Simulation summary

Formula; Case; Functional; Work function Φ [eV]; measured
hcp copper; (0001) surface, 16.5 Å film; WC; 4.88; Cu (Fm-3m): work function 4.5 eV (approximate value)